Computed values

| formula | space group | system | method | remark | electron effective mass m* [mₑ] |
|---|---|---|---|---|---|
| Cs2Cu2SSe | Amm2 | - | HSE12s | - | 0.45 |
| Mg2Cd4S4TeSe | Cm | - | DFT-PBEsol | - | 0.12 |
| HgZn2S3 | Fdd2 | - | BEEF-vdW | - | 0.13 |
| Y3NbO7 | C2221 | - | SCAN | - | 1.16 |
| CdHgZn2Te4 | I-4 | - | SCAN+rVV10 | - | 0.06 |
| Rb2CaZn2S4 | C2/m | - | DFT-PBEsol | - | 0.27 |
| BeCu2SnS4 | C2 | - | DFT-PBEsol | doubtful: it relaxed to a cell whose proportions differ from the given one's by over 8% | 0.15 |
| C3N2H4I | C2/m | sheet, 2 layers | HSEsol | - | 4.85 |
| NbOBr2 | P-1 | sheet, 1 layer | TM | - | 0.66 |
| Mg7HgS2Te6 | Pm | - | DFT (LDA) | - | 0.15 |
| Cs2PbZn2S4 | C2/m | - | DFT-PBEsol | - | 0.47 |
| CaTlSbCl6 | P312 | - | DFT-PBEsol | - | 1.19 |
| YGaI4 | C2/m | sheet, 2 layers | rVV10 | doubtful: the result may have an error that comes from the set-up or the analysis | 0.63 |
| Na2LiRh3S6 | R-3 | - | DFT (r2SCAN) | - | 0.42 |
| Zn2PBr | I-42d | - | hybrid DFT (HSE06) | - | 0.18 |
| Be2HgZnTe2Se2 | Cm | - | DFT-PBEsol | doubtful: the gap is so narrow that the bands may be inverted | 0.10 |